Calculated properties

r²SCAN+rVV10 run on Ta3Zn4Sr8SbO20F4(010) (space group P1) finished: E_surf = 1.25 J m-2
DFT (r2SCAN) run on PbSi9O20(110) (space group I-4) finished: E_surf = 1.28 J m-2
hybrid DFT (HSE06) run on AgBa3TeO6F (space group P2_1/m) finished: calculated band gap Eg = 2.53 eV
r²SCAN+U run on inverse spinel Al2NiO4 (space group Imma) finished: crystal density = 4.51 g/cc, energy above the lowest-energy combination of other phases = 20 meV atom⁻¹; vs measured: Al2NiO4 (Fd-3m): density 4.45 g/cm³ (293 K)
DFT (r2SCAN) run on CuAl2PN4 (space group I-42m) finished: crystal density = 4.26 g/cc, energy above the lowest-energy combination of other phases = -46 meV atom⁻¹, E_coh = 5.21 eV per atom
DFT (r2SCAN) run on Ni14Nb2Ta2TiTe (space group I4mm) finished: calculated band gap Eg = 0.00 eV
r²SCAN+rVV10 run on TlSbO3 (space group Fd-3m), (311) surface finished: E_surf = 1.10 J m-2
DFT (r2SCAN) run on FeCo2N3(101) (space group Imm2) finished: E_surf = 1.35 J m-2